1. In4N2PAs [I-4], +3% biaxial strain in the (001) plane: DFT-r2SCAN energy relative to the unstrained cell 10.97 meV/atom, mean in-plane stress, positive in tension 2.755 GPa
2. Cd$_4$MgO$_5$ [I4/m], -1% biaxial strain in the (100) plane: DFT-r2SCAN energy relative to the unstrained cell 1.777 meV/atom, mean in-plane stress, positive in tension -2.343 GPa
3. Al$_4$AsSb$_3$ [P-4m2], +2% uniaxial strain along [100], other dimensions held: DFT-r2SCAN energy relative to the unstrained cell 3.792 meV/atom, uniaxial stress, positive in tension 2.151 GPa
4. Ag$_4$Nb [I4/m], -1% biaxial strain in the (001) plane: PET-OMAD-S (machine-learned potential) energy relative to the unstrained cell 1.095 meV/atom, mean in-plane stress, positive in tension -1.537 GPa
5. GaTaHfC [P-3m1], -1% biaxial strain in the (11-20) plane: PET-MAD-S 1.6 (machine-learned potential) energy relative to the unstrained cell 3.318 meV/atom, mean in-plane stress, positive in tension -3.459 GPa
6. Mg$_4$KSb$_3$ [R-3m], +2% biaxial strain in the (0001) plane: WC energy relative to the unstrained cell 6.075 meV/atom, mean in-plane stress, positive in tension 1.521 GPa
7. Zn$_3$Mg$_2$SSe$_4$ [R3m], -0.8% biaxial strain in the (10-10) plane: PET-OMat-S (machine-learned potential) energy relative to the unstrained cell 0.893 meV/atom, mean in-plane stress, positive in tension -0.748 GPa
8. AgK$_2$Cs$_3$Sb$_2$ [R-3m], -4.5% biaxial strain in the (0001) plane, other dimensions held: OFR2 energy relative to the unstrained cell 25.42 meV/atom, mean in-plane stress, positive in tension -2.503 GPa
9. CaGaAlSe2S2 [P21], +1.6% biaxial strain in the (010) plane, other dimensions held: DFT-PBEsol energy relative to the unstrained cell 4.587 meV/atom, mean in-plane stress, positive in tension 1.834 GPa
10. Cu$_2$AgI$_4$ [P-42m], -1.2% biaxial strain in the (001) plane: DFT-r2SCAN energy relative to the unstrained cell 0.831 meV/atom, mean in-plane stress, positive in tension -0.329 GPa
11. AgAlS$_2$ (silver thioaluminate) [R-3m], -3.6% uniaxial strain along [1-100], other dimensions held: MACE-MPA-0 (machine-learned potential) energy relative to the unstrained cell 7.679 meV/atom, uniaxial stress, positive in tension -3.398 GPa
12. rutile HfO2 [P42/mnm], +2% biaxial strain in the (001) plane, other dimensions held: PET-OMat-S (machine-learned potential) energy relative to the unstrained cell 13.43 meV/atom, mean in-plane stress, positive in tension 8.052 GPa
13. tetradymite-type Bi$_2$Te$_2$Se [R-3m], +1.8% shear strain between [11-20] and [1-100]: r²SCAN+D3(BJ) energy relative to the unstrained cell 0.937 meV/atom, shear stress 0.506 GPa
14. YNiHgGe2 [I-4m2], +1.5% biaxial strain in the (001) plane: MACE-MPA-0 (machine-learned potential) energy relative to the unstrained cell 2.810 meV/atom, mean in-plane stress, positive in tension 1.509 GPa
15. Li$_3$K$_2$I$_5$ [C2/m], +1.8% shear strain between [001] and [010]: DFT (LDA) energy relative to the unstrained cell 0.323 meV/atom, shear stress 0.181 GPa
16. ZnO [P63mc], -0.5% biaxial strain in the (11-20) plane: DFT-r2SCAN energy relative to the unstrained cell 0.347 meV/atom, mean in-plane stress, positive in tension -0.937 GPa